Within r2SCAN, interstitial O in amorphous In-Ga-Zn oxide (In:Ga:Zn = 10:1:1) (at a site where it rests at charge 0 as a peroxide ion, with O bonded to In at 2.23 Å, In at 2.25 Å, and O bonded to Zn at 1.97 Å, In at 2.26 Å, In at 2.41 Å) (remark: a learned potential made the glass; not checked against measurements, and a related check on crystals missed; one site in one model) is found to have a (2−/0) level relative to the valence band maximum of 0.68 eV. Substitutional tin paired with a copper interstitial defect (Sn_Si–Cu_i) in diamond cubic Si [Fd-3m, no. 227] (overall spin moment 0 μB when the defect charge is +1, 1 μB when it is 0) was studied in HSE06 (remark: depends on the cell's size), where its (0/+) level relative to the valence band maximum equals 1.07 eV and its (0/+) level's depth below the conduction band minimum equals 0.08 eV. Interstitial H in InAl3As4 [P-43m] (an ordered alloy) was studied in HSE06 (remark: a lower state may be missing), where its (−/+) level relative to the valence band maximum equals 0.99 eV and its (−/+) level's depth below the conduction band minimum equals 1.16 eV. Strontium replacing magnesium (Sr_Mg) in ordered Mg0.5Zn0.5Se [P-4m2, no. 115] (atomically ordered alloy) was studied in DD-RSH-CAM, where its (0/2+) level relative to the valence band maximum equals 0.32 eV and its (0/2+) level's depth below the conduction band minimum equals 3.43 eV. Indium replacing hafnium paired with a hydrogen interstitial defect (In_Hf–H_i) in monoclinic HfO2 [P2_1/c, no. 14] (lowest-energy configuration for each charge state) was studied in HSEsol (remark: the pair may not be bound; not checked against measurements), where its (2−/0) level relative to the valence band maximum equals 4.40 eV, its dε(0/-2)/dP, referenced to the VBM equals 23 meV/GPa and its pressure coefficient of the depth of the (0/-2) charge transition level below the conduction band edge equals -12 meV/GPa. Silicon replacing aluminum paired with a nitrogen monovacancy (Si_Al–V_N) in wurtzite AlN [P6_3mc, no. 186] (overall spin moment 0 μB when the defect charge is +2, 1 μB when it is +1) was studied in HSE06 (remark: the pair isn't bound at some charges), where its (+/2+) level relative to the valence band maximum equals 3.15 eV and its (+/2+) level's depth below the conduction band minimum equals 2.45 eV. Tc substituting for Zn in wurtzite ZnO (net spin 3 μB at charge +2 and 4 μB at charge +1, in a metastable form at charge +2) was studied in DD-r²SCAN, where its (+/2+) level relative to the valence band maximum equals 2.18 eV and its (+/2+) level's depth below the conduction band minimum equals 1.17 eV. Zr adatom on free-standing monolayer 2H-MoTe2 was studied in dielectric-dependent range-separated hybrid r²SCAN (remark: the same atoms are lower as another defect; such values missed their lab check), where its (+/2+) level relative to the valence band maximum equals 0.35 eV, its (+/2+) level's depth below the conduction band minimum equals 1.55 eV, its Fermi-level position of the +2/+1 charge-state transition, with the vacuum level as zero equals -5.05 eV, its (0/+) level relative to the valence band maximum equals 1.20 eV, its (0/+) level's depth below the conduction band minimum equals 0.70 eV and its Fermi-level position of the +1/0 charge-state transition, with the vacuum level as zero equals -4.19 eV. Within HISS, an oxygen monovacancy (V_O) in α-BeO (overall spin moment 1 μB when the defect charge is +1, 0 μB when it is 0) (remark: this method missed its lab check) is found to have a (0/+) level relative to the valence band maximum of 4.85 eV and a (0/+) level's depth below the conduction band minimum of 6.00 eV. Within HISS, Tc on Si's site in α-quartz SiO2 [P3221] (net spin 2 μB at charge +1 and 1 μB at charge 0) (remark: the spin is unsure; this method missed its lab check) is found to have a (0/+) level relative to the valence band maximum of 3.87 eV and a (0/+) level's depth below the conduction band minimum of 5.10 eV. Within G0W0 from r²SCAN + r²SCAN relaxation energies, a palladium interstitial defect (Pd_i) in Ta3N5 [Cmcm, no. 63] (remark: a lower state may be missing; less sure for a partly filled d or f shell; not converged with the cell's size; not checked against measurements) is found to have a (0/2+) level relative to the valence band maximum of 1.18 eV. Within r²SCAN+rVV10 with HSE06 band edges + a hydrogenic model with r²SCAN's band mass, a silicon interstitial defect (Si_i) in BiSbTe3 [P2/m, no. 10] (atomically ordered alloy) (remark: an unsure finite-size correction; a lower state may be missing; spin-orbit coupling matters here, and is left out; not converged with the cell's size; this method missed its lab check) is found to have a (+/2+) level relative to the valence band maximum of 0.60 eV, a (+/2+) level's depth below the conduction band minimum of 0.00 eV, a (0/+) level relative to the valence band maximum of 0.60 eV and a (0/+) level's depth below the conduction band minimum of 0.00 eV. Within HSE06, titanium replacing zinc (Ti_Zn) in zinc-blende ZnSe [F-43m, no. 216] (lowest-energy configuration for each charge state) (remark: not checked against measurements) is found to have a (+/2+) level relative to the valence band maximum of 0.32 eV, a dε(+2/+1)/dP, referenced to the VBM of -32 meV/GPa and a pressure coefficient of the depth of the (+2/+1) charge transition level below the conduction band edge of 104 meV/GPa. Substitutional phosphorus paired with substitutional phosphorus (P_Ge–P_Ge) in Ge-I (overall spin moment 1 μB when the defect charge is +1, 0 μB when it is 0) was studied in DD-r²SCAN (remark: the pair isn't bound at some charges), where its (0/+) level relative to the valence band maximum equals 0.34 eV and its (0/+) level's depth below the conduction band minimum equals 0.37 eV. Within DD-r²SCAN, phosphorus replacing silicon paired with titanium replacing hafnium (P_Si–Ti_Hf) in HfSiO4 [I4_1/amd, no. 141] (lowest-energy configuration for each charge state) (remark: not checked against measurements) is found to have a (−/0) level relative to the valence band maximum of 6.61 eV, a dε(0/-1)/dP, referenced to the VBM of 42 meV/GPa and a pressure coefficient of the depth of the (0/-1) charge transition level below the conduction band edge of -18 meV/GPa. Within G0W0 from r²SCAN + r²SCAN relaxation energies, ruthenium replacing aluminum (Ru_Al) in ordered In0.25Al0.75P [P-43m, no. 215] (atomically ordered alloy) (remark: less sure for a partly filled d or f shell; the host's gap may be too narrow; not converged with the cell's size; not checked against measurements) is found to have a (0/+) level relative to the valence band maximum of 1.15 eV. Hafnium replacing silicon paired with magnesium replacing silicon (Hf_Si–Mg_Si) in β-Si3N4 [P6_3/m, no. 176] (net spin moment: 1 μB for charge +1, 0 μB for charge 0, metastable defect configuration for charge 0) was studied in DD-r²SCAN, where its (0/+) level relative to the valence band maximum equals 0.78 eV and its (0/+) level's depth below the conduction band minimum equals 6.17 eV. Within G0W0 from r²SCAN + r²SCAN relaxation energies, potassium replacing yttrium (K_Y) in trigonal YOF (remark: the host's gap may be too narrow; the carriers probably lie mostly on the host's atoms; not converged with the cell's size; not checked against measurements) is found to have a (−/+) level relative to the valence band maximum of 1.58 eV and a (2−/−) level relative to the valence band maximum of 1.53 eV. a-SiO2 of ordinary density, built by bond switching, containing one interstitial W atom (average of the lowest-energy sites of the cells) was studied in PBEsol on r²SCAN geometries (remark: not checked against measurements; the glass is a bond-switching model), where its (2+/3+) level relative to the valence band maximum equals 0.60 eV. Within DD-RSH-CAM, palladium replacing titanium (Pd_Ti) in Pb2ZrTiO6 [R3m, no. 160] (remark: less sure for a partly filled d or f shell; a charge may not be stable) is found to have a (3−/2−) level relative to the valence band maximum of 2.84 eV, a (3−/2−) level's depth below the conduction band minimum of 1.57 eV, a (4−/3−) level relative to the valence band maximum of 2.90 eV and a (4−/3−) level's depth below the conduction band minimum of 1.52 eV. Within DD-RSH-CAM, cadmium replacing barium (Cd_Ba) in tetragonal BaTiO3 (remark: the perfect host is probably unstable at 0 K; the carriers may be the host's own; a charge may not be stable) is found to have a (0/2+) level relative to the valence band maximum of 1.23 eV and a (0/2+) level's depth below the conduction band minimum of 3.08 eV. Te on As's site next to a vacancy of As in zinc-blende GaAs [F-43m] (net spin 0 μB at charge +2 and 1 μB at charge +1) was studied in HISS (remark: one charge is never the lowest (negative U); this method missed its lab check), where its (+/2+) level relative to the valence band maximum equals 0.88 eV and its (+/2+) level's depth below the conduction band minimum equals 0.84 eV. Within DD-RSH-CAM, a magnesium interstitial defect (Mg_i) in zinc-blende ZnS (remark: a lower state may be missing; this method missed its lab check) is found to have a (+/2+) level relative to the valence band maximum of 3.81 eV and a (+/2+) level's depth below the conduction band minimum of 0.28 eV. Within r2SCAN, silver replacing gallium (Ag_Ga) in CuAu-type In0.5Ga0.5As (overall spin moment 0 μB when the defect charge is 0, 1 μB when it is -1) (remark: the spin is unsure; this method missed its lab check) is found to have a (−/0) level relative to the valence band maximum of 0.09 eV and a (−/0) level's depth below the conduction band minimum of 0.21 eV.